Simulation summary

Calculations on a knocked-on tungsten atom in tungsten selenide (WSe2) (2H, PKA with 6 Se neighbours, 150 atoms, T = 0 K, r2SCAN+rVV10 lattice, direction [1 -0.71 -0.29 -0.73], 24° from the closest bond vector, passing 1.0 Å from the Se atom 2.3 Å ahead, one run with E_PKA = 32.6 eV) with r²SCAN molecular dynamics yield a number of vacant Se sites left of 1, a number of vacant W sites left of 1, a number of atoms left out of place (interstitial, shifted or on another element's site) of 3, a number of atoms that took a like atom's site of 1 and a final distance of the struck atom from its site of 3.8 Å.